Crystal	Symmetry	Theory	450 nm reflectance [%]	550 nm reflectance [%]	633 nm reflectance [%]	650 nm reflectance [%]
orthorhombic Zn2AgPt	Pmmm, no. 47	DFT (r2SCAN)	47	62	73	75
orthorhombic Ni2Sr3Si3	Cmcm, no. 63	DFT (r2SCAN)	40	40	45	45
orthorhombic Mo2Ta3B6	Cmmm, no. 65	DFT (r2SCAN)	46	55	57	58
ScAu2Sb	P4/mmm	DFT (r2SCAN)	55	57	57	57
tetragonal Ta3Zr4	I4/mmm, no. 139	DFT (r2SCAN)	44	51	60	63
orthorhombic Zn10ZrMg	Pmmm, no. 47	DFT (r2SCAN)	60	57	58	58
monoclinic Ga3IrY3	C2/m, no. 12	DFT (r2SCAN)	42	45	47	47
tetragonal Pd4TiZr5	P4/mmm, no. 123	DFT (r2SCAN)	42	56	64	65
La2Au4Zn5	Fmmm	DFT (r2SCAN)	51	55	56	56
hexagonal PdTi3C2	P6_3/mmc, no. 194	DFT (r2SCAN)	43	51	54	53
tetragonal Ru5MoNb2B2	P4/mbm, no. 127	DFT (r2SCAN)	61	59	57	57
trigonal Ga2Pd2ScBa	P-3m1, no. 164	DFT (r2SCAN)	47	45	60	61
Ba2In2Sn2As	C2/m	DFT (r2SCAN)	54	52	51	52
monoclinic Sn6As2Te3Se	C2/m, no. 12	r2SCAN+rVV10	71	74	74	74
trigonal AlAuNiHf	P-3m1, no. 164	DFT (r2SCAN)	44	44	44	44
TiNiPdIn	F-43m	DFT (r2SCAN)	50	47	51	51
triclinic C16H8Br4I3S12	P-1, no. 2	r2SCAN+rVV10	17	22	17	16
tetragonal Zn4CuZr5	P4/mmm, no. 123	DFT (r2SCAN)	52	55	55	54
tetragonal Co7Fe	P4/mmm, no. 123	DFT (r2SCAN)	54	64	64	64
YPtZnGe2	I-4m2	DFT (r2SCAN)	51	49	53	53
Zr2NbPt	P4/mmm	DFT (r2SCAN)	58	64	67	67
orthorhombic LaAsSe	Pnma, no. 62	r2SCAN+rVV10	40	35	35	36
CuInAl	P4/nmm	DFT (r2SCAN)	76	61	48	47
orthorhombic Rh4NiMn3	Pmmm, no. 47	DFT (r2SCAN)	65	63	61	61
hexagonal Zn2Mg3Ca3	P-62m, no. 189	DFT (r2SCAN)	72	77	80	80
monoclinic Y6Ge2PTe3	C2/m, no. 12	r2SCAN+rVV10	32	34	37	37
cubic ZnNiCoNb	F-43m, no. 216	DFT (r2SCAN)	52	49	61	61
CoRhSe4	P2/m	r2SCAN+rVV10	50	49	47	46
orthorhombic CuPdScY	Amm2, no. 38	DFT (r2SCAN)	42	52	59	59
orthorhombic titanium monoaluminide	Cmcm, no. 63	DFT (r2SCAN)	49	49	49	49
cubic PtRhTiSc	F-43m, no. 216	DFT (r2SCAN)	33	31	49	53
MoCr4Ir	F-43m	DFT (r2SCAN)	61	68	69	69